First-principles data

Sc₅ZrN₄ (P3̄m1, No. 164), (101̄2) face by r2SCAN+rVV10 -> E_vac − E_F 3.01 eV
SnNbS₂ (R3̄m, No. 166) by r2SCAN+rVV10 -> enthalpy of formation -0.94 eV per atom
ScAg3Hg2 (C2/m) by r²SCAN -> enthalpy of formation -0.15 eV per atom
D022 HfGa₃ by r²SCAN -> shear modulus 83 GPa, modulus of elasticity 200 GPa